DFT results

formula  symmetry  system  functional  result
Cr2Pt3  I4/mmm, no. 139  -  DFT-PBEsol  bulk modulus B 281 GPa
Cs2KCuF6 double perovskite  -  -2.4% biaxial strain in (111), no Poisson relaxation  evGW0@r2SCAN  calculated band-gap energy 6.37 eV